Computed values

We ran rVV10 on SrGeMoO6 in P312 and found that its ΔEf is -2.31 eV/atom. When ordered Ta0.5Nb0.5N in P4/mmm is calculated with PBEsol, the ΔEf is -1.13 eV/atom. We ran PBE+U on Cr2V4O13 in Fmmm and found that its ΔEf is -2.21 eV/atom. When ordered Al0.6In0.4N in R-3m is calculated with PET-OMat-S (machine-learned potential), the ΔEf is -0.51 eV/atom. When NbSiC2 in P6_3mc is calculated with SevenNet-0 (machine-learned potential), the ΔEf is -0.06 eV/atom. When Ge3N4 in P31c is calculated with PET-OMat-S (machine-learned potential), the ΔEf is -0.11 eV/atom. Measurements on Ge3N4 (phase not stated) find a formation enthalpy of -15.1 kcal/mol, or -0.0935 eV/atom (298 K). When AgPbSi in P6_3/mmc is calculated with PBEsol, the ΔEf is 0.44 eV/atom. When Ru2CoNiGe4 in R-3m is calculated with PBE (remark: doubtful: it includes the strain energy of another functional's geometry), the ΔEf is 0.02 eV/atom. We ran vdW-DF2 on NaAgCl2 in P3m1 and found that its ΔEf is -1.51 eV/atom. We ran WC on ordered NiS0.5Se0.5 in R-3m and found that its ΔEf is -0.26 eV/atom. When KAgSnF6 in F-43m is calculated with PBEsol (remark: doubtful: it includes the strain energy of another functional's geometry), the ΔEf is -2.26 eV/atom. When Al3S4 in Fd-3m is calculated with PET-MAD-S 1.6 (machine-learned potential), the ΔEf is -1.10 eV/atom. When a sheet of NbWTe4 is calculated with r2SCAN (remark: doubtful: it includes the strain energy of another functional's geometry), the ΔEf is -0.26 eV/atom. When PTaF8 in Cmmm is calculated with PBE+D3(BJ), the ΔEf is -2.53 eV/atom. When Pb2NbSnO6 in P4/mmm is calculated with r2SCAN (remark: doubtful: it includes the strain energy of another functional's geometry), the ΔEf is -1.86 eV/atom. We ran PBE+D3(BJ) on AlB5N4P2 in P3m1 and found that its ΔEf is -0.27 eV/atom. We ran PBE on LiLu4AlSe8 in F-43m (remark: doubtful: it includes the strain energy of another functional's geometry) and found that its ΔEf is -1.58 eV/atom. When AgNbN2 in R-3m is calculated with PET-OMat-S (machine-learned potential), the ΔEf is -0.15 eV/atom. When SnSiO4 in P21 is calculated with r2SCAN, the ΔEf is -2.20 eV/atom. We ran PBE on In3GaSb4 in P-43m and found that its ΔEf is -0.12 eV/atom. We ran rSCAN on ZrTiTaN3 in P3m1 (remark: doubtful: it includes the strain energy of another functional's geometry) and found that its ΔEf is -1.66 eV/atom. When La2MoFeSi2 in P-4m2 is calculated with PBE, the ΔEf is -0.42 eV/atom. We ran r2SCAN on ZrSi3O8 in C222 (remark: doubtful: it includes the strain energy of another functional's geometry) and found that its ΔEf is -2.81 eV/atom. We ran MACE-MPA-0 (machine-learned potential) on GeAs2CTe5 in P3m1 (remark: doubtful: it includes the strain energy of another functional's geometry) and found that its ΔEf is 0.43 eV/atom.